DFT-PBEsol gives the band of the O-H stretch of OH bonded to Si (one mode per cell) at the reacting site after the step O-HfCl3* + H2O → O-HfCl2(OH)* + HCl (earlier: HfCl4 binds at O-H and loses Cl as HCl) on α-cristobalite SiO2(101) surface with 4.9 single silanol groups per nm² (supercell cross-section 1.6 nm²) (remark: not checked against measurements; the product may have lower forms; rough, from few k-points) an IR band intensity per simulation cell (sum over both field directions parallel to the surface) of 200 km/mol. r2SCAN+rVV10 gives the band of the antisymmetric deformation of SiH3 bonded to Si (2 modes per cell) at the reacting site after the step Si2H6(g) → Si2H5* + H* (at two bonded surface atoms (bare Ge and bare Ge)) on otherwise H-covered Si(110) (1.3 nm² cell) (remark: not checked against measurements; this method's intensities are noisy on Si and Ge, and weak ones by twofold or more; the product may have lower forms) a per-cell infrared absorption intensity for light polarized normal to the surface of 49 km/mol. DFT-PBEsol predicts that the band of the twist of CH2 bonded to C and N (mixed with the wag of CH2 bonded to C and N; the higher in wavenumber of 2 such; 3 modes per cell) at the reacting site after the step Hf(NEtMe)4 → Hf(NEtMe)3* + NEtMe* on clean β-Si3N4(0001) surface (supercell cross-section 1.5 nm²) (remark: not checked against measurements; the product may have lower forms; rough, from few k-points) has an IR band intensity per simulation cell (sum over both field directions parallel to the surface) of 35 km/mol.